Computed values

r²SCAN+D3(BJ) run on trigonal ZnBr2 [P-3m1] finished: calculated smallest direct gap = 4.063 eV
DFT-LDA run on LaSn2Ge2 [P-3m1] finished: formation energy = -0.27 eV per atom
r²SCAN+D3(BJ)-ATM run on monoclinic BaBi2O4 [C2/m], at 3 GPa finished: calculated smallest direct gap = 2.990 eV
MS1 run on rhombohedral ordered InSe0.75S0.25 [R3m] finished: electron effective mass = 0.13 electron masses